We ran PBEsol on HSE06 geometries on a Si interstitial in 4H-silicon carbide (4H polytype, charge +3, spin 1/2, about C3v symmetry, nucleus: C with 5 Si at 1.83 to 2.06 Å, 1.83 Å from the atom with the most spin, mean of 3 alike) (remark: this charge is never the stable one) and found that its ¹³C Fermi contact term a is 14.6 MHz, its b(¹³C) (where A∥ = a + 2b) is 3.73 MHz and its local spin population from Voronoi analysis is 0.041 electrons.